Calculated properties

Q: What does HSE06 give for ordered AlAs$_{0.25}$P$_{0.75}$ in P-43m?
A: The calculated minimum direct band gap is 1.999 eV.

Q: What does PBEsol0 give for HfZr$_{2}$TiO$_{8}$ in C222 (+0.8% uniaxial strain along [001])?
A: The calculated minimum direct band gap is 5.287 eV.